Simulation summary

Crystal; System; Method; Remark; Nuclear quadrupole coupling constant C_Q of ⁷¹Ga [MHz]
low-density amorphous InGaZnO₄ (5.24 g/cm³); "Ga atom (bonded to 4 O; 2.47 Å from the defect) at interstitial H (charge -1; as a hydroxyl; nearest metals Ga at 2.5 Å, In at 2.6 Å, Zn at 2.8 Å, In at 3.0 Å and In at 3.1 Å)"; LAK on r2SCAN geometries; "such values missed their lab check; a learned potential made the glass; metals trap two of the electrons, and in HSE06 such forms are almost never as stable as charge +1"; 9.1